Calculated properties

[HSE06 on r²SCAN geometries] amorphous InGaZnO4 of low density (5.24 g/cm³), O atom (of a hydroxyl; neighbours In at 2.11 Å (which has 4 O), In at 2.13 Å (5 O); H at 0.964 Å; 0.96 Å from the defect) at an O vacancy holding two H (charge +2; as one H on metal and a hydroxyl; the missing O was bonded to 2 In and 2 Zn; nearest metals In at 2.0 Å, In at 2.2 Å, Zn at 2.2 Å, Zn at 2.3 Å and Ga at 3.4 Å) (remark: such values missed their lab check; a learned potential made the glass): nuclear quadrupole coupling constant C_Q of ¹⁷O = -6.88 MHz, EFG asymmetry parameter η = 0.43